Simulation summary

compound; symmetry; system; method; min. optical phonon freq. at Γ (imag. as negative) [cm-1]
GeS2; P41212; -; DFT-PBEsol; 47.90
Ti4NiAu; #123; -; DFT-HSE06; 86.81
CuAl2AsS2; #119; using the CuGa2AsS2 cell parameters; DFT-r2SCAN; 80.41
Ta2NbAsP2; #38; [001] axis strained uniaxially by -3%; DFT-HSE06; 144.1